Task: estimate the PET-OMAD-S (machine-learned potential) result for La3W2N6 in I4/mmm, No. 139 (remark: doubtful: the cell is unstable against strain in DFT).
Answer: B0 169 GPa

Q: What does rev-vdW-DF2 give for ordered InSe0.75S0.25 in P3m1, No. 156?
A: The B0 is 26 GPa.